1. orthorhombic O2 Sr1(100) slab (Cmcm), 10.3 Å thick: hybrid DFT (HSE06) electron affinity 1.08 eV
2. trigonal Al2 Ba1 O8 Ti2(10-11) slab (P-3), 8.2 Å thick: DFT (PBEsol) electron affinity 2.45 eV
3. monoclinic I3 Nb1 Te1 (P2/c), atomically thin sheet, layer number N = 1: vdW-DF3-opt1 electron affinity 4.71 eV
4. orthorhombic Bi1 O5 Rb1 Sr2(100) slab (Immm), 4.2 Å thick: DFT (PBEsol) electron affinity 2.93 eV
5. orthorhombic Ba1 Cl1 H1 O1(010) slab (Pnma), 4.8 Å thick: vdW-DF-cx electron affinity 0.77 eV
6. orthorhombic Cd3 Hg2 S5(100) slab (Imm2), 8.3 Å thick: DFT (PBEsol) electron affinity 4.60 eV
7. trigonal Br6 Ca2 Pb1(10-10) slab (P-31m), 18.9 Å thick: r2SCAN+rVV10 electron affinity 2.44 eV
8. Ga2SnTe (I-42d), (110) surface, 6.5 Å film: HISS+SOC electron affinity 4.43 eV